Simulation summary

| Formula | Case | Functional | Remark | Result |
|---|---|---|---|---|
| V_O in the a-HfO₂/W(110) stack (two W(110) electrodes, O excess of 6.2 nm⁻²) | 4-fold Hf-coordinated site in a-HfO₂, 5.6 Å from the electrode's outermost plane at interface 2, 8.8×10¹³ cm⁻² | DFT (r2SCAN) | one site in one model; only metastable here | charge state at the electrode's Fermi level 0.00 e; number of Bader electrons that the electrode gains from the defect 0.08; shortest distance across the vacancy, Hf-Hf 3.03 Å |
| N on the O site of o-Hf₀.₅Zr₀.₅O₂ sandwiched between TiN(111) electrodes having 5.6 more O per nm² | in orthorhombic Hf₀.₅Zr₀.₅O₂, 6.3 Å from the outermost electrode plane at interface 1, site coordinated by 2 Hf and 1 Zr, 6.3×10¹³ cm⁻² | hybrid DFT (HSE06) | one site in one model; the defect moves or rebonds away from this site; run without spin | charge state at the electrode's Fermi level -1 e; number of Bader electrons that the electrode gains from the defect -0.44; length of the N atom's shortest bond, to Zr 2.08 Å; Bader charge of the N atom -1.74 e |
| nitrogen on oxygen's site in a stack of monoclinic HfO₂(010) sandwiched between TiN(001) electrodes with 7.5 more oxygen atoms per nm² | in m-HfO₂, 10.0 Å from the outermost atomic plane of the electrode at interface 1, coordinated by 3 Hf, 9.4×10¹³ cm⁻² | DFT (r2SCAN) | one site in one model | charge state at the electrode's Fermi level -1 e; number of Bader electrons that the electrode gains from the defect -0.35; Bader charge of the N atom -1.67 e; length of the N atom's shortest bond, to Hf 1.97 Å |
| an O vacancy in a stack of monoclinic HfO2(010) between Mo(110) electrodes with 5.6 more O per nm² | 9.4 Å from the electrode's outer plane at interface 1, in the monoclinic HfO2, at a site bonded to 4 Hf, 9.4×10¹³ per cm² | hybrid DFT (HSE06) | one site in one model | charge state at the electrode's Fermi level 0.00 e; number of Bader electrons that the electrode gains from the defect 0.01; shortest distance across the vacancy, Hf-Hf 3.40 Å |
| oxygen vacancy in Pt(111)/a-HfO₂/Pt(111) stack | 4-fold Hf-coordinated site in a-HfO₂, 9.4 Å from the electrode's outermost plane at interface 1, 9.9×10¹³ cm⁻² | DFT (r2SCAN) | one site in one model | charge state at the electrode's Fermi level 2 e; number of Bader electrons that the electrode gains from the defect 0.88; shortest distance across the vacancy, Hf-Hf 3.68 Å |
| Cl on O's site in a stack of monoclinic HfO₂(001) between Ti₃AlC(001) electrodes | in m-HfO₂, 8.8 Å from the outermost atomic plane of the electrode at interface 1, coordinated by 3 Hf, 7.5×10¹³ cm⁻² | hybrid DFT (HSE06) | one site in one model; run without spin | charge state at the electrode's Fermi level 1 e; number of Bader electrons that the electrode gains from the defect 0.14; length of the Cl atom's shortest bond, to Hf 2.42 Å; Bader charge of the Cl atom -0.70 e |
| interstitial O atom in a TiN(001)/amorphous ZrO₂/TiN(001) structure with 5.2 O/nm² added | 9.1 Å from the electrode surface plane at interface 2, inside amorphous ZrO₂, 8.6×10¹³ cm⁻² | hybrid DFT (HSE06) | one site in one model; the defect moves or rebonds away from this site | charge state at the electrode's Fermi level -2 e; number of Bader electrons that the electrode gains from the defect -0.70; length of the O atom's shortest bond, to Zr 1.96 Å; Bader charge of the O atom -1.30 e |
| C on O's site in a stack of amorphous Al2O3 between Mo(110) electrodes with 6.2 more O per nm² | 8.9 Å from the electrode's outer plane at interface 1, in the amorphous Al2O3, at a site bonded to 3 Al, 8.9×10¹³ per cm² | LAK | one site in one model | charge state at the electrode's Fermi level -1 e; number of Bader electrons that the electrode gains from the defect -0.46; Bader charge of the C atom -2.35 e |